First-principles data

[HSE06] BaTiO2S in P4/mmm, P = 7.5 GPa: calculated band gap = 1.31 eV
[PBEsol] ordered AlIn0.5Ga0.5O3 in R3, uniaxial strain ε = -1.6% along [11-20]: volume = 9.6 Å³ per atom
[SevenNet-l3i5 (machine-learned potential)] Al3PAsSb in Cm: lowest optical phonon at the zone centre (negative if imaginary) = 84.94 cm⁻¹
[PBE] H2TaBiS6 in R3 (remark: doubtful: it includes the strain energy of another functional's geometry): formation energy = -0.03 eV per atom
[PBEsol+SOC] CoAl3 in P4/mmm: density of states within about 0.2 eV of the Fermi level = 0.452 states/eV per atom, mean Fermi velocity = 5.686 10⁵ m/s
[r²SCAN+rVV10] HfGeTi2S8 in Pmm2: volume = 21.3 Å³ per atom
[PBEsol] Pt3TeSSe4, two-dimensional crystal, uniaxial strain of -0.8% parallel to the shortest primitive vector: energy relative to the unstrained cell = 0.564 meV/atom, uniaxial stress, positive in tension = -0.543 N/m
[PW91] FeMnNi2 in P3m1, keeping the FePtNi2 lattice: density of states within about 0.2 eV of the Fermi level = 0.899 states/eV per atom, mean Fermi velocity = 2.793 10⁵ m/s, spin polarisation near the Fermi level = -43.38 %, largest spin moment on one atom = 3.254 μB
[GFN1-xTB (tight binding)] WS2, two-dimensional crystal, ε_biax = +1% in plane: energy relative to the unstrained cell = 2.405 meV/atom, mean in-plane stress, positive in tension = 1.265 N/m
[PET-MAD-S 1.6 (machine-learned potential)] CsLi2Cl3 in Cmcm: lowest optical phonon at the zone centre (negative if imaginary) = 31.08 cm⁻¹
[PBEsol] Sc3NbN4 in Pm-3m, keeping the HfSc3N4 lattice: mean distance to the nearest neighbour = 2.234 Å, mean distance from the Nb site to its 6 nearest neighbours = 2.234 Å
[PBE] LaScGaN3 in I4mm (remark: doubtful: it includes the strain energy of another functional's geometry): formation energy = -0.87 eV per atom
[rigid-ion Morse (force field)] Cr2O3 in R-3c, +3.6% shear strain between [11-20] and [1-100]: energy relative to the unstrained cell = 4.456 meV/atom, shear stress = 4.045 GPa
[r²SCAN+D4] In3PAsSb in P3m1: calculated band gap = 0.00 eV
[r2SCAN] Al2AsSb in Cm: calculated band gap = 0.00 eV
[PBE] PdP2 in C2/c, +1.5% equibiaxial strain in (001): electron effective mass = 0.24 electron masses